DFT results

(0001) face of bare ruthenium, ordered monolayer of the phosphonic acid C12H27O3P (R-PO(OH)2 → RPO3* + H2, R = dodecyl) by BEEF-vdW on rev-vdW-DF2 geometries (remark: not checked against measurements; a small difference, which magnifies errors) -> incremental reaction energy per added molecule (3.17 → 3.97 nm⁻², negative if exothermic) -2.9 eV, incremental reaction energy per added molecule (3.97 → 4.54 nm⁻², negative if exothermic) -1.5 eV
(110) face of bare tantalum, ordered monolayer of the phosphonic acid C8H19O3P (R-PO(OH)2 → RPO3H* + ½ H2, R = octyl) by BEEF-vdW on rev-vdW-DF2 geometries (remark: not checked against measurements; a small difference, which magnifies errors) -> incremental reaction energy per added molecule (3.72 → 4.35 nm⁻², negative if exothermic) -4.3 eV, incremental reaction energy per added molecule (4.35 → 5.21 nm⁻², negative if exothermic) -0.7 eV
amorphous SiO2 with 4.1×10¹⁴ OH/cm², inhibitor layer of ethanol (bound by EtOH + OH* → C2H5O* + H2O), A = 1.45 nm² per cell by ωB97M-V//r²SCAN+rVV10 (remark: r2SCAN+rVV10 missed its lab check on layers' densities and losses; one patch of a glass that a learned potential made; the slab has a lower form; this layer may not form) -> incremental reaction energy per molecule from 0 to 0.7 molecules per nm² -0.24 eV, incremental reaction energy per molecule from 0.7 to 1.4 molecules per nm² -0.21 eV, incremental reaction energy per molecule from 1.4 to 2.1 molecules per nm² -0.15 eV, incremental reaction energy per molecule from 2.1 to 2.8 molecules per nm² -0.14 eV, incremental reaction energy per molecule from 2.8 to 3.4 molecules per nm² -0.05 eV, incremental reaction energy per molecule from 3.4 to 4.1 molecules per nm² 0.33 eV
Si(111), with one H on each top Si atom, ordered monolayer of the alkyne C14H26 (Si-H* + R-C≡CH → Si-CH=CHR*, R = dodecyl) by BEEF-vdW on rev-vdW-DF2 geometries (remark: not checked against measurements; a small difference, which magnifies errors) -> incremental reaction energy per added molecule (3.13 → 3.91 nm⁻², negative if exothermic) -2.9 eV, incremental reaction energy per added molecule (3.91 → 5.21 nm⁻², negative if exothermic) 2.2 eV